Calculated properties

Task: estimate the DFT-r2SCAN result for GePb2SSn2Te4 (Imm2).
Answer: crystal density 6.639 g/cm3, mean NN distance 2.894 Å, a 4.432 Å, b-axis lattice constant 22.08 Å, length of lattice vector c 6.477 Å and average distance from Ge to the nearest atom 2.325 Å

Task: estimate the DFT-r2SCAN result for Cs2Ge2Se4Sr (C2/m).
Answer: crystal density 4.581 g/cm3, mean NN distance 2.829 Å, a 17.93 Å, b-axis lattice constant 4.103 Å, length of lattice vector c 9.041 Å and β (conventional cell) 117.4 deg

Task: estimate the DFT-r2SCAN result for Nb2WGe6 (C222).
Answer: crystal density 9.414 g/cm3, mean NN distance 2.641 Å, a 4.922 Å, b-axis lattice constant 8.592 Å, length of lattice vector c 6.718 Å and average nearest-neighbor distance around Ge (CN = 14) 2.933 Å

Task: estimate the DFT-r2SCAN result for Au2Ge2LaY (Imm2).
Answer: crystal density 9.343 g/cm3, mean NN distance 2.751 Å, a 4.409 Å, b-axis lattice constant 16.11 Å, length of lattice vector c 7.679 Å and average nearest-neighbor distance around La (CN = 12) 3.267 Å

Task: estimate the DFT-r2SCAN result for BeGe2MgP4 (I-4).
Answer: crystal density 3.188 g/cm3, mean NN distance 2.281 Å, a 5.424 Å, length of lattice vector c 10.71 Å and average nearest-neighbor distance around Ge (CN = 4) 2.339 Å

Q: What does DFT-r2SCAN give for Au8Ag2InGa (C2/m)?
A: The crystal density is 15.49 g/cm3, the mean NN distance is 2.825 Å, the a is 8.369 Å, the b-axis lattice constant is 8.569 Å, the length of lattice vector c is 6.261 Å and the β (conventional cell) is 109.4 deg.

Q: What does DFT-HSE06 give for BaSe6Ta2 (C2/m)?
A: The crystal density is 5.824 g/cm3, the mean NN distance is 2.531 Å, the a is 12.44 Å, the b-axis lattice constant is 4.934 Å, the length of lattice vector c is 9.803 Å and the β (conventional cell) is 112.8 deg.

Task: estimate the DFT-r2SCAN result for Pd5Pt3Zn3 (Cm).
Answer: crystal density 13.49 g/cm3, mean NN distance 2.688 Å, a 8.631 Å, b-axis lattice constant 3.862 Å, length of lattice vector c 10.12 Å and β (conventional cell) 106.5 deg

Q: What does r2SCAN+D3(BJ) give for ordered Sn0.75Si0.25STe (P1)?
A: The crystal density is 4.380 g/cm3, the mean NN distance is 2.423 Å, the length of lattice vector c is 8.051 Å, the average nearest-neighbor distance around Si (CN = 2) is 2.138 Å and the average nearest-neighbor distance around Sn (CN = 2) is 2.441 Å.

Q: What does DFT-r2SCAN give for Sr2TiSnO6 (Fm-3m)?
A: The crystal density is 5.718 g/cm3, the mean NN distance is 2.134 Å, the a is 7.982 Å and the average nearest-neighbor distance around Sr (CN = 12) is 2.822 Å.

Q: What does DFT-r2SCAN give for CoNb5PtRu5 (Imm2)?
A: The crystal density is 11.10 g/cm3, the mean NN distance is 2.603 Å, the a is 4.307 Å, the b-axis lattice constant is 12.83 Å, the length of lattice vector c is 6.626 Å and the average nearest-neighbor distance around Ru (CN = 13) is 2.851 Å.

Task: estimate the DFT-r2SCAN result for CdCuTi4 (Cmmm).
Answer: crystal density 6.080 g/cm3, mean NN distance 2.839 Å, average nearest-neighbor distance around Cu (CN = 12) 2.887 Å and average nearest-neighbor distance around Cd (CN = 12) 2.887 Å